According to r2SCAN meta-GGA, LiCrS2 (P-3m1) has a 11 component of the elastic stiffness tensor in Voigt notation of 155 GPa, a 12 component of the elastic stiffness tensor in Voigt notation of 39.9 GPa, a 13 component of the elastic stiffness tensor in Voigt notation of 25.7 GPa, a 33 component of the elastic stiffness tensor in Voigt notation of 111 GPa, a 44 component of the elastic stiffness tensor in Voigt notation of 33.3 GPa and a 14 component of the elastic stiffness tensor in Voigt notation of 6.5 GPa.
According to r2SCAN meta-GGA, Ba3Sr2In3 (Immm) has a 44 component of the elastic stiffness tensor in Voigt notation of 9.0 GPa, a 55 component of the elastic stiffness tensor in Voigt notation of 18.4 GPa and a 66 component of the elastic stiffness tensor in Voigt notation of 16.3 GPa.
At the r2SCAN meta-GGA level, Y2ScCuAl3Ge2 (Amm2) shows a 11 component of the elastic stiffness tensor in Voigt notation of 176 GPa, a 12 component of the elastic stiffness tensor in Voigt notation of 69.1 GPa, a 13 component of the elastic stiffness tensor in Voigt notation of 51.3 GPa, a 22 component of the elastic stiffness tensor in Voigt notation of 132 GPa, a 23 component of the elastic stiffness tensor in Voigt notation of 62.9 GPa and a 33 component of the elastic stiffness tensor in Voigt notation of 159 GPa.
At the r2SCAN meta-GGA level, Sr8RhAgAu2 (P2/m) shows a 44 component of the elastic stiffness tensor in Voigt notation of 11.6 GPa, a 55 component of the elastic stiffness tensor in Voigt notation of 14.2 GPa, a 66 component of the elastic stiffness tensor in Voigt notation of 7.9 GPa, a 15 component of the elastic stiffness tensor in Voigt notation of 0.0 GPa, a 25 component of the elastic stiffness tensor in Voigt notation of 0.9 GPa and a 35 component of the elastic stiffness tensor in Voigt notation of -0.4 GPa.
According to r2SCAN meta-GGA, Ag2PdPt3S8 (P2/m) has a 44 component of the elastic stiffness tensor in Voigt notation of 27.9 GPa, a 55 component of the elastic stiffness tensor in Voigt notation of 18.1 GPa, a 66 component of the elastic stiffness tensor in Voigt notation of 31.5 GPa, a 15 component of the elastic stiffness tensor in Voigt notation of -0.3 GPa, a 25 component of the elastic stiffness tensor in Voigt notation of -3.6 GPa and a 35 component of the elastic stiffness tensor in Voigt notation of 1.0 GPa.
According to r2SCAN meta-GGA, Y2ZnAl (P4/mmm) has a 11 component of the elastic stiffness tensor in Voigt notation of 98.6 GPa, a 12 component of the elastic stiffness tensor in Voigt notation of 46.3 GPa, a 13 component of the elastic stiffness tensor in Voigt notation of 51.9 GPa, a 33 component of the elastic stiffness tensor in Voigt notation of 101 GPa, a 44 component of the elastic stiffness tensor in Voigt notation of 64.9 GPa and a 66 component of the elastic stiffness tensor in Voigt notation of 62.3 GPa.
According to r2SCAN meta-GGA, K2Ru(SO4)2·6H2O (P21/c) has a 44 component of the elastic stiffness tensor in Voigt notation of 10.6 GPa, a 55 component of the elastic stiffness tensor in Voigt notation of 13.9 GPa, a 66 component of the elastic stiffness tensor in Voigt notation of 9.5 GPa, a 15 component of the elastic stiffness tensor in Voigt notation of -5.3 GPa, a 25 component of the elastic stiffness tensor in Voigt notation of 1.1 GPa and a 35 component of the elastic stiffness tensor in Voigt notation of 0.2 GPa.
According to r²SCAN+rVV10, Cu2InGaTe4 (I-42m) has a 11 component of the elastic stiffness tensor in Voigt notation of 75.4 GPa, a 12 component of the elastic stiffness tensor in Voigt notation of 45.0 GPa, a 13 component of the elastic stiffness tensor in Voigt notation of 44.8 GPa, a 33 component of the elastic stiffness tensor in Voigt notation of 75.5 GPa, a 44 component of the elastic stiffness tensor in Voigt notation of 33.4 GPa and a 66 component of the elastic stiffness tensor in Voigt notation of 33.8 GPa.